DFT results

At the r²SCAN level, the (110) facet of IrAsTe (P21/c) (13.1 Å thick film) shows an average nearest-neighbor distance of 2.481 Å, an extent of the slab's atomic coordinates along the surface normal of 12.79 Å and a shortest interatomic distance of 2.315 Å.
At the HSE06 level, the (11-20) facet of LiCaGaF6 (P312) (10.2 Å thick film) shows an average nearest-neighbor distance of 1.892 Å, an extent of the slab's atomic coordinates along the surface normal of 9.677 Å and a shortest interatomic distance of 1.745 Å.
At the r²SCAN level, the (100) facet of ZrCoSi (Pnma) (12.8 Å thick film) shows an average nearest-neighbor distance of 2.402 Å, an extent of the slab's atomic coordinates along the surface normal of 12.31 Å and a shortest interatomic distance of 2.183 Å.
According to rVV10, a sheet of Zr2TiS4Se2 (Cm) (2 layers) has an average nearest-neighbor distance of 2.526 Å, a thickness between the outermost atoms of 9.038 Å and an average spacing between adjacent layers of 5.937 Å.
According to PBEsol, the (11-20) facet of SrAl2 (P6/mmm) (9.3 Å thick film) has an average nearest-neighbor distance of 2.886 Å, an extent of the slab's atomic coordinates along the surface normal of 7.359 Å and a shortest interatomic distance of 2.619 Å.
According to r²SCAN, the (110) facet of BaCa2Mg (P4mm) (8.7 Å thick film) has an average nearest-neighbor distance of 3.538 Å, an extent of the slab's atomic coordinates along the surface normal of 6.424 Å and a shortest interatomic distance of 3.278 Å.
According to PBEsol, the (010) facet of Ru3Co2Ni2 (Cm) (6.4 Å thick film) has an average nearest-neighbor distance of 2.426 Å, an extent of the slab's atomic coordinates along the surface normal of 5.002 Å and a shortest interatomic distance of 2.381 Å.
At the r²SCAN level, the (10-10) facet of Ti3Co2Cu3 (P-62m) (16.8 Å thick film) shows an average nearest-neighbor distance of 2.435 Å, an extent of the slab's atomic coordinates along the surface normal of 15.41 Å and a shortest interatomic distance of 2.310 Å.
At the r²SCAN level, the (001) facet of CaCuO2 (Cmcm) (7.7 Å thick film) shows an average nearest-neighbor distance of 1.980 Å, an extent of the slab's atomic coordinates along the surface normal of 5.891 Å and a shortest interatomic distance of 1.853 Å.
At the r²SCAN level, the (101) facet of CaTaGe (P4/nmm) (10.8 Å thick film) shows an average nearest-neighbor distance of 2.775 Å, an extent of the slab's atomic coordinates along the surface normal of 9.781 Å and a shortest interatomic distance of 2.581 Å.
At the r²SCAN level, the (110) facet of TaCo2In (Fm-3m) (8.6 Å thick film) shows an average nearest-neighbor distance of 2.542 Å, an extent of the slab's atomic coordinates along the surface normal of 7.092 Å and a shortest interatomic distance of 2.499 Å.
At the r²SCAN level, the (110) facet of ZrTiNbN3 (I4mm) (8.8 Å thick film) shows an average nearest-neighbor distance of 2.122 Å, an extent of the slab's atomic coordinates along the surface normal of 7.094 Å and a shortest interatomic distance of 2.033 Å.
According to r²SCAN, the (0001) surface of Ni2AgSn4 (R-3m) (8.8 Å film) has an average nearest-neighbor distance of 2.628 Å, an extent of the slab's atomic coordinates along the surface normal of 7.079 Å and a shortest interatomic distance of 2.605 Å.
At the r²SCAN level, the (10-11) facet of Rh2AgSn4 (R-3m) (7.3 Å thick film) shows an average nearest-neighbor distance of 2.664 Å, an extent of the slab's atomic coordinates along the surface normal of 5.655 Å and a shortest interatomic distance of 2.605 Å.
At the PBEsol level, a (11-20) surface slab of Ba2Pt (approx. thickness 9 Å, Co instead of the outermost Pt) shows an average nearest-neighbor distance of 2.671 Å, a thickness between the outermost atoms of 6.194 Å and a minimum distance d_min from a substitution site to any atom in the rest of the slab of 2.442 Å.
At the r²SCAN level, the (10-10) facet of YHfCoAs2 (P63mc) (10.4 Å thick film) shows an average nearest-neighbor distance of 2.531 Å, an extent of the slab's atomic coordinates along the surface normal of 9.031 Å and a shortest interatomic distance of 2.312 Å.
According to r²SCAN, the (101) facet of BaCu2P2 (I4/mmm) (11.3 Å thick film) has an average nearest-neighbor distance of 2.481 Å, an extent of the slab's atomic coordinates along the surface normal of 10.21 Å and a shortest interatomic distance of 2.191 Å.
According to r²SCAN, the (001) facet of TiMoSi4 (C2/m) (14.1 Å thick film) has an average nearest-neighbor distance of 2.464 Å, an extent of the slab's atomic coordinates along the surface normal of 12.64 Å and a shortest interatomic distance of 2.391 Å.
According to r²SCAN, the (100) facet of SrSnS2F (P4/nmm) (7.8 Å thick film) has an average nearest-neighbor distance of 2.445 Å, an extent of the slab's atomic coordinates along the surface normal of 6.356 Å and a shortest interatomic distance of 2.339 Å.
According to HSE06, the (10-10) facet of LiTl2TiCl6 (P-3m1) (5.9 Å thick film) has an average nearest-neighbor distance of 2.574 Å, an extent of the slab's atomic coordinates along the surface normal of 3.815 Å and a shortest interatomic distance of 2.372 Å.
At the PBEsol level, the (100) facet of FePd2Ni5 (I4/mmm) (7.3 Å thick film) shows an average nearest-neighbor distance of 2.418 Å, an extent of the slab's atomic coordinates along the surface normal of 5.782 Å and a shortest interatomic distance of 2.350 Å.
According to HSE06, the (001) facet of In2HfCl2Br4 (C2/m) (11.9 Å thick film) has an average nearest-neighbor distance of 2.706 Å, an extent of the slab's atomic coordinates along the surface normal of 9.970 Å and a shortest interatomic distance of 2.389 Å.
According to r²SCAN, the (001) facet of Au2CuSn4 (C2/m) (11.7 Å thick film) has an average nearest-neighbor distance of 2.696 Å, an extent of the slab's atomic coordinates along the surface normal of 9.247 Å and a shortest interatomic distance of 2.664 Å.
According to HSE06, the (11-20) facet of Ba2AuP (R-3m) (4.6 Å thick film) has an average nearest-neighbor distance of 3.040 Å, an extent of the slab's atomic coordinates along the surface normal of 2.479 Å and a shortest interatomic distance of 2.962 Å.